Simulation summary

C on Si's site with added H near the interface of SiO2 on Si0.75Ge0.25(001) strained to Si, 3.5 Å into the Si0.75Ge0.25 from interface 1
functional: HISS
remark: one site in one model; shallow levels aren't counted
stable charge with the Fermi level at the VBM of Si0.75Ge0.25: 1 e
stable charge with the Fermi level at the CBM of Si0.75Ge0.25: -1 e

a Si vacancy near the interface of HfO2/SiO2 on Si0.75Ge0.25(001) strained to Si, 3.1 Å into the Si0.75Ge0.25 from interface 1, the upper (001) face of Si0.75Ge0.25 against SiO2
functional: HISS
remark: one site in one model; shallow levels aren't counted; the defect moves or rebonds away from this site; a nearby site is lower; a lower state of another sort isn't counted
stable charge with the Fermi level at the VBM of Si0.75Ge0.25: 1 e
stable charge with the Fermi level at the CBM of Si0.75Ge0.25: -2 e

Cu on Si's site near the interface of pseudomorphic Si0.75Ge0.25 on Si(001), Δz = 2.0 Å into Si from interface 1, site with coordination 4 (all Si)
functional: r2SCAN
remark: one site in one model; shallow levels aren't counted
stable charge with the Fermi level at the VBM of Si0.75Ge0.25: 0.00 e
stable charge with the Fermi level at the CBM of Si0.75Ge0.25: -2 e